DFT results

We ran r2SCAN molecular dynamics on the recoil ejection of TiCl4 from the surface of (100) surface of TiN, initially bare, where 2.8 N per nm² are each replaced by 3 Cl (E$_{kick}$ = 8.415 eV away from the surface along its normal, on TiCl$_{4}$ as a whole incl. bridging ligands, single run, 1 Ti-N and 4 Cl-Ti anchoring bonds, Ti 0.48 Å below the topmost atom, 0.71 nm² cell, 0 K) and found that its peak restoring force on the TiCl$_{4}$ group is 5.32 eV/Å, its height gain of the TiCl$_{4}$ at peak restoring force is 0.460 Å, its polar emission angle of TiCl$_{4}$ on clearing the surface is 1 degrees, its lateral kinetic energy of TiCl$_{4}$ as it clears the surface is 0.00 eV, its internal (rotational + vibrational) kinetic energy of the ejected TiCl$_{4}$ as it comes clear is 0.74 eV and its kinetic energy of the substrate when the TiCl$_{4}$ group clears the surface is 0.94 eV.
We ran ωB97M-V/C-PCM//B3LYP-D4 on the aqueous cleavage of the Cd-Se bond of Cd(OH)(H2O)2-SeH (a cluster model of CdSe) by acid hydrolysis with H3O⁺ (3 further explicit waters, etchant at 1 mol/L, hydrolysis) (remark: this method missed its lab check; a structure keeps a stray imaginary mode; the metal has fewer neighbors than in many solids, so may react far more easily than its film; the metal may hold too few waters; ωB97M-V's barriers on metals are below measured ones) and found that its Gibbs free energy barrier at 25 °C (largest rise from the reactants or any preceding minimum) is 53.9 kJ mol⁻¹ and its log10 k (Eyring, per bond, k in s⁻¹, 25 °C, 1 M etchant) is 3.4.
When an In atom (bonded to 5 O at 2.02 to 2.19 Å) in In-Ga-Zn oxide (amorphous, 10:1:1 metal atomic ratio) (defect-free, melt-quenched sample 6) is calculated with r2SCAN with semicore states (remark: such values missed their lab check, which had only other elements; a learned potential made the glass), the C_Q(¹¹⁵In) is -93 MHz.
When AlCl2I(ads) on Ni2Al3(10-11) with Al termination is calculated with detailed balance with unit sticking on r2SCAN+rVV10//rev-vdW-DF2 (remark: the same calculation in rev-vdW-DF2 missed its lab check on binding energies), the log10 of the rate constant for desorption in s⁻¹ at 200 °C is -12.1, the log10 of the rate constant for desorption in s⁻¹ at 300 °C is -7.1 and the log10 of the rate constant for desorption in s⁻¹ at 400 °C is -3.6.
We ran B3LYP-D4/C-PCM on the intermediate in the aqueous oxidation of the Si-Si bond of SiH(OSiH3)2-SiH3 (a cluster model of silicon's native oxide) by ClO⁻ (3 further explicit waters, etchant at 1 mol/L, multistep oxidation; at this point: adduct) and found that its Si–Si_LG distance (LG: leaving group) is 2.377 Å.
We ran r2SCAN+rVV10 on the band of the skeletal bend at N bonded to two C and Si (mixed with the motion of the slab's own bonds; one mode per cell) at the reacting site after the step Si-H* + Hf(NEtMe)4 → Si-NEtMe* + HfH(NEtMe)3 on Si(100)-(2×1):H with one H bonded to each Si of every dimer (in-plane cell area of 1.2 nm²) (remark: not checked against measurements; the product may have lower forms; less sure, as it couples to atoms that were held) and found that its surface-normal component of the infrared intensity per cell is 0.7 km/mol.
We ran r2SCAN+rVV10 on wurtzite-type GaN with beryllium substituted on 16.7% and silicon on 16.7% of the cation sites (stress-free, single Ga$_{32}$Be$_{8}$Si$_{8}$N$_{48}$ special quasirandom structure, collective polarization reversal through the hexagonal-BN-like intermediate) (remark: this method missed its lab check; real films switch at far lower fields) and found that its homogeneous-switching coercive field from the path's steepest slope, forward is 40.4 MV/cm and its backward-switching intrinsic E$_{c}$, from the steepest gradient of the energy–polarization path is 41.6 MV/cm.
When the aqueous reaction of the HF$_{2}$⁻ ion with Hf(OSiH$_{3}$)$_{2}$(OH)–OSiH$_{3}$ (a molecular model of hafnium silicate) to cleave the Hf–O linkage (3 extra explicit H2O, [etchant] = 1 M, incoming ligand coordinates to the metal first) is calculated with ωB97M-V/C-PCM//B3LYP-D4 (remark: this method missed its lab check; includes the metal's uptake of water; the metal may hold too few waters; forms with a further bridge, which can be much lower, were left out), the ΔG of the reactant complex vs. separated reactants (25 °C) is -63.5 kJ mol⁻¹, the Gibbs free energy change at 25 °C from the separated reactants to transition state 1 (Hf-F bond-forming step) is -33.1 kJ mol⁻¹, the Gibbs energy change at 25 °C from the separated reactants to the first intermediate (bond uncleaved, metal bearing a new group other than water) is -103.0 kJ mol⁻¹, the ΔG of TS2 vs. separated reactants (Hf–F formation, 25 °C) is -74.5 kJ mol⁻¹, the relative free energy of the bond-intact second intermediate bearing a new non-aqua ligand on the metal (25 °C, sum of isolated reactants set to zero) is -139.4 kJ mol⁻¹ and the Gibbs free energy of TS3 (H transfer) relative to the separated reactants at 25 °C is -111.7 kJ mol⁻¹.